MACE-MPA-0 (machine-learned potential) predicts that tetragonal NaAlGe (100) (space group P4/nmm) (6.3-Å-thick slab) has a surface energy of 0.6 J/m².
rSCAN gives trigonal SiGe3O8 (space group P3m1) (remark: doubtful: it includes the strain energy of another functional's geometry) an energy of mixing from SiO2 and GeO2 in the P63/mmc structure of 13.23 meV/atom.
GGA-PBE predicts that monoclinic CsRbNa2H4O4 (space group Cm) has a bulk modulus of 10 GPa.
MACE-MPA-0 (machine-learned potential) gives an indium-for-titanium substitution (In_Ti) in trigonal SnTiS4 (space group P-3m1) (site fraction 1/4) (remark: doubtful: it includes the strain energy of another functional's geometry) a substitution energy of 3.0 eV.
rev-vdW-DF2 predicts that Ta (space group Im-3m) has a density of states within about 0.4 eV of the Fermi level of 1.298 states/eV per atom, a Drude plasma energy (mean over directions) of 8.964 eV and a resistivity times mean free path, ρλ (mean over directions) of 4.177 10⁻¹⁶ Ω m². Experimentally, Ta (Im-3m) has a plasma energy of 6.2 eV.
GGA-PBEsol predicts that a neutral Ba vacancy in Ba2ZrHfO6 (space group P4/mmm) (30-atom cell) has a mean outward shift of the defect site's first shell of neighbours of 0.091 Å and a largest shift of a host atom of 0.120 Å.
GGA-PBEsol gives an arsenic-for-phosphorus substitution (As_P) in tetragonal AlGa3P4 (space group P-42m) (doped at 1 in 16, biaxially strained by +2.4% in the (001) plane) a computed widest gap near the Fermi level of 1.152 eV and a computed gap between filled and empty levels of 1.152 eV.
LDA gives a neutral tungsten vacancy (V_W) (next to 4 Co and 4 W) in cubic TaCoW2 (space group F-43m) (vs. pure elements, 32 atoms/cell) (remark: not the ground state; doubtful: it includes the strain energy of another functional's geometry) a formation energy of 2.8 eV.